Pt5Pd2Zn [I4/mmm], Ir substituting for Pt (next to 8 Pt and 4 Zn), 1 in 25 by DFT-PBEsol => density of states within about 0.4 eV of the Fermi level 0.945 states/eV per atom
Nb4BC7 [P-6m2, no. 187] by DFT-PBEsol => density of states within about 0.4 eV of the Fermi level 0.360 states/eV per atom, highest zone-centre vibration of the computed cell 1105 cm⁻¹
TiNb2TaC4 [P4/mmm, no. 123], substitutional Mo impurity at the Ta site (MoTa), 1 out of 4 by GAM => density of states within about 0.4 eV of the Fermi level 0.351 states/eV per atom
Hf3GaN2 [P63/mmc, no. 194], substitutional C impurity at the N site (CN), 1 out of 16 by hybrid DFT (HSE06) => density of states within about 0.4 eV of the Fermi level 0.312 states/eV per atom